DFT results

formula; case; functional; remark; shear-type domain boundary energy (Frenkel-Kontorova) [eV/nm]; EDW (tensile wall, FK model) [eV/nm]; domain wall width w_tensile (FK model) [nm]
R-stacked bilayer WSe2 sliding from the AbA BcB to the AbA CaC configuration; under a vertical pressure of 8 GPa, sites lettered from the bottom, anions in capitals; optB86b-vdW; "not checked against measurements; sensitive to the choice of valence shells"; 1.875; 2.930; 3.21
antiparallel BL HfSe2 in the AbC AcB → AbC BaC sliding transition; at +2% biaxial strain, sites lettered from the bottom, anions in capitals; r2SCAN+rVV10; not checked against measurements; 0.659; 1.009; 7.05
R-stacked bilayer MoS2 sliding from the AbA BcB to the AbA CaC configuration; sites lettered from the bottom, anions in capitals; LDA; not checked against measurements; 1.103; 1.775; 5.66
antiparallel BL HfS2 in the AbC AcB → AbC BaC sliding transition; at +2% biaxial strain, sites lettered from the bottom, anions in capitals; rev-vdW-DF2; "not checked against measurements; sensitive to the choice of valence shells"; 0.648; 0.985; 7.11
bilayer InSe (parallel, AbbA BccB → AbbA CaaC sliding); at +1% biaxial strain, sites lettered from the bottom, anions in capitals; rev-vdW-DF2; "not checked against measurements; sensitive to the choice of valence shells"; 0.645; 1.052; 5.34
two-quintuple-layer α-In2Se3 slab (tetrahedral sides adjoining the van der Waals gap) during interlayer slip from AcBbA-BcCaB to AcBbA-CaAbC; at -2% biaxial strain, sites lettered from the bottom, anions in capitals; LDA; "not checked against measurements; a layer's own planes slip at some shifts, so it may keep its form only by symmetry"; 0.664; 1.232; 6.79
a parallel bilayer of BN sliding from Ab Bc to Ab Ca stacking; under a vertical pressure of 1 GPa, sites lettered from the bottom, anions in capitals; optB86b-vdW; "not checked against measurements; sensitive to the choice of valence shells"; 0.819; 1.312; 9.53
a parallel bilayer of H-MoTe2 sliding from AbA BcB to AbA CaC stacking; at -1% biaxial strain, sites lettered from the bottom, anions in capitals; optB86b-vdW; "not checked against measurements; sensitive to the choice of valence shells"; 0.925; 1.475; 5.54
a bilayer of α-In2Se3-type In2S3 (fourfold side down) on α-In2Se3-type In2S3 (fourfold side up) sliding from AcBbA BcCaB to AcBbA CaAbC stacking; sites lettered from the bottom, anions in capitals; optB86b-vdW; "not checked against measurements; a layer's own planes slip at some shifts, so it may keep its form only by symmetry; sensitive to the choice of valence shells"; 0.707; 1.253; 6.28
R-stacked bilayer WS2 sliding from the AbA BcB to the AbA CaC configuration; at -1% biaxial strain, sites lettered from the bottom, anions in capitals; optB86b-vdW; "not checked against measurements; sensitive to the choice of valence shells"; 0.986; 1.565; 7.14
antiparallel BL PtS2 in the AbC AcB → AbC BaC sliding transition; at -4% biaxial strain, sites lettered from the bottom, anions in capitals; optB86b-vdW; "not checked against measurements; sensitive to the choice of valence shells"; 0.769; 1.356; 5.49
R-stacked bilayer MoSe2 sliding from the AbA BcB to the AbA CaC configuration; at -4% biaxial strain, sites lettered from the bottom, anions in capitals; rev-vdW-DF2; "not checked against measurements; sensitive to the choice of valence shells"; 0.978; 1.546; 7.08